Calculated properties

When cubic HfAuCd2 in F-43m is calculated with HSE06 hybrid DFT, the elastic constant C44 is 62.75 GPa and the isotropic Poisson ratio (VRH) is 0.371.

When cubic CsRbKSb in F-43m is calculated with LDA (VWN), the average electron effective mass is 0.10 m_0.

When orthorhombic BaCa3S4 in Cmmm (+3% shear strain between [001] and [100]) is calculated with DFT (PBEsol), the theoretical E_gap is 1.97 eV.

We ran PBEsol+D3 on tetragonal BeNaAgSiSe4 in I-4 (-0.8% uniaxial strain along [110]) and found that its theoretical E_gap is 1.45 eV.

When monoclinic NbV2N in C2/m is calculated with mBEEF, the DOS within ~0.2 eV of E_F is 0.562 states/eV per atom and the mean Fermi velocity ⟨v_F⟩ is 3.266 10⁵ m/s.

When orthorhombic Ga2AlSb3 in Cmc2_1 is calculated with DFT (PBEsol), the lowest optical phonon frequency at Γ (imaginary shown as negative) is 39.11 cm⁻¹, the direction-averaged lattice contribution to the thermal conductivity at 300 K is 26.04 W/(m K) and the average κ_L at 300 K (isotopically pure) is 26.57 W/(m K).

We ran DFT-LDA on MoV in Pm-3m and found that its elastic constant C44 is 57.40 GPa, its isotropic Poisson ratio (VRH) is 0.356, its longitudinal sound velocity v_l (polycrystalline) is 6.380 km s⁻¹, its polycrystalline transverse sound velocity is 3.013 km s⁻¹ and its Debye temperature derived from elastic moduli is 422.2 K.

We ran optB88-vdW on tetragonal Ca4AgZn in P4/mmm and found that its DOS within ~0.2 eV of E_F is 0.932 states/eV per atom.

When cubic SrMg3O4 in Pm-3m is calculated with r2SCAN meta-GGA, the V/N is 11.9 Å³/atom.

We ran r2SCAN meta-GGA on BaLaAgS3 in Cmcm (+3% uniaxial strain along [001]) and found that its V/N is 26.8 Å³/atom.

We ran vdW-DF3-opt2 on rhombohedral VFe4AlSi2 in R-3m (remark: without LO-TO splitting) and found that its maximum zone-center phonon frequency (no LO-TO splitting) is 383 cm⁻¹.

When tetragonal La2PdGa in P4/mmm is calculated with rSCAN, the DOS within ~0.2 eV of E_F is 0.577 states/eV per atom and the mean Fermi velocity ⟨v_F⟩ is 4.056 10⁵ m/s.

When tetragonal MoRuNi2 in I-4m2 is calculated with r2SCAN meta-GGA, the ab-plane ρ × λ is 10.62 10⁻¹⁶ Ω m² and the c-axis resistivity scaling figure of merit (ρ_0λ) is 7.937 10⁻¹⁶ Ω m².

We ran HSE06 hybrid DFT on CdPbGeO4 in Pmc21 (+0.8% biaxial strain in the (100) plane) and found that its strain energy per atom is 0.777 meV atom⁻¹ and its avg. in-plane stress (+ = tension) is 1.110 GPa.

When monoclinic K2ScSbTe3S in Pm (+2.4% uniaxial strain along [001], other dimensions held) is calculated with MACE-MPA-0 (machine-learned potential), the strain energy per atom is 2.760 meV atom⁻¹ and the uniaxial stress σ (positive in tension) is 1.102 GPa.

When C15 TaV2 is calculated with DFT-LDA, the E_f is -0.10 eV per atom.

When trigonal CdHgMn2Te4 in P3m1 is calculated with PBEsol+DMFT (remark: not the ground state), the maximum dynamically screened moment of a d shell in the paramagnetic state is 4.831 μ_B and the largest equal-time local magnetic moment of any d shell is 4.849 μ_B.

When tetragonal PbGeAs2 in I-42d (on the lattice of CdGeAs2) is calculated with r2SCAN meta-GGA (remark: without LO-TO splitting), the maximum zone-center phonon frequency (no LO-TO splitting) is 300 cm⁻¹.

When beta-BaZn2As2 in I4/mmm is calculated with HSE06 hybrid DFT, the theoretical lowest direct band-gap energy E_dir is 0.826 eV.

We ran DFT (PBEsol) on orthorhombic Si4CGe3 in Amm2 and found that its V/N is 18.3 Å³/atom.

We ran r2SCAN meta-GGA on AlB2-type magnesium diboride in P6/mmm (+3% shear strain between [1-100] and [11-20]) and found that its lowest optical phonon frequency at Γ (imaginary shown as negative) is 329.4 cm⁻¹.

We ran HSE06 hybrid DFT on Cu3BiSe4 in I-42m and found that its DOS within ~0.4 eV of E_F is 0.280 states/eV per atom.

We ran SCAN on hexagonal NaCuS in P6_3/mmc and found that its E_f is -0.81 eV per atom.

When HfTiAl6 in P4/mmm is calculated with DFT (PBEsol), the V/N is 16.0 Å³/atom.

When monoclinic LaCu3Ge in Cm is calculated with DFT (PBEsol) (remark: without LO-TO splitting), the maximum zone-center phonon frequency (no LO-TO splitting) is 230 cm⁻¹.

We ran PET-OMat-S (machine-learned potential) on cubic LuCu4In in F-43m and found that its V/N is 15.3 Å³/atom.

When orthorhombic Cd3BeSeTe3 in Pmm2 (on the lattice of Hg3BeSeTe3) is calculated with HSE06 hybrid DFT, the lowest optical phonon frequency at Γ (imaginary shown as negative) is 40.00 cm⁻¹.

We ran DFT (PBEsol) on orthorhombic Mg6La4AgAu in Fmm2 and found that its DOS within ~0.4 eV of E_F is 0.842 states/eV per atom, its G_VRH is 21.16 GPa, its VRH Young's modulus is 54.33 GPa, its isotropic Poisson ratio (VRH) is 0.284, its longitudinal sound velocity v_l (polycrystalline) is 3.598 km s⁻¹ and its polycrystalline transverse sound velocity is 1.976 km s⁻¹.

We ran DFT-LDA on CsPbTlCl6 in P312 (+1% biaxial strain in the (11-20) plane) (remark: doubtful: it relaxed to a cell whose proportions differ from the given one's by over 8%) and found that its V/N is 33.8 Å³/atom.

We ran r2SCAN meta-GGA on tetragonal Y4MgAg in P4/mmm and found that its D_calc is 4.731 g/cm³, its mean nearest-neighbor separation is 3.213 Å, its unit-cell parameter a is 3.660 Å, its cell parameter along the c axis is 12.78 Å and its d_avg (Y site to first-shell neighbours) is 3.446 Å.

As measured, unstrained ZrSi2 (Cmcm) has a band gap of 0 eV (metallic, no gap). When C49 zirconium disilicide (+3% uniaxial strain along [100]) is calculated with r2SCAN meta-GGA, the theoretical E_gap is 0.00 eV.

We ran DFT (PBEsol) on AgBiOTe in P4/nmm (+1.5% shear strain between [001] and [110]) and found that its strain energy per atom is 0.504 meV atom⁻¹, its shear component of the stress tensor is 0.528 GPa and its DOS within ~0.2 eV of E_F is 0.059 states/eV per atom.